* L10 FePt in P4/mmm, +1.5% biaxial strain in the (001) plane, other dimensions held: PET-OMat-S (machine-learned potential) (remark: without LO-TO splitting) highest-frequency Γ mode without LO–TO splitting 234 cm-1